Compound & Symmetry & Case & Method & Result \\
\hline
tetragonal ordered Ti0.5Zr0.5GeAs & No. 99 & - & PBEsol & near-Fermi-level density of states (DOS, window half-width ≈ 0.2 eV) 0.368 states/eV per atom; G_Hill 82.65 GPa; polycrystalline Young's modulus (Hill) 202.6 GPa; single-crystal elastic constant C11 235.0 GPa; single-crystal elastic constant C12 72.81 GPa; single-crystal elastic constant C13 62.34 GPa \\
Pt3Cd & Pm-3m & +1.6% biaxial strain in the (001) plane, other dimensions held & r2SCAN+SOC & near-Fermi-level density of states (DOS, window half-width ≈ 0.2 eV) 0.911 states/eV per atom; mean Fermi speed 3.746 10⁵ m/s; elastic strain energy 10.92 meV/atom; mean biaxial stress (tension positive) 6.486 GPa \\
tetragonal FePdAl2 & No. 123 & - & PBEsol & near-Fermi-level density of states (DOS, window half-width ≈ 0.2 eV) 0.292 states/eV per atom; mean Fermi speed 4.750 10⁵ m/s; G_Hill 102.2 GPa; polycrystalline Young's modulus (Hill) 258.6 GPa; single-crystal elastic constant C11 293.6 GPa; single-crystal elastic constant C12 133.1 GPa \\
tetragonal LaScPt2Zn & No. 119 & -3% biaxial strain in the (001) plane & LDA & near-Fermi-level density of states (DOS, window half-width ≈ 0.2 eV) 0.686 states/eV per atom \\